Computed values

* B7NP6 (space group I-4m2): PET-OMAD-S (machine-learned potential) bulk modulus 176 GPa
* monoclinic As3PS6 (space group #6): rVV10 bulk modulus 28 GPa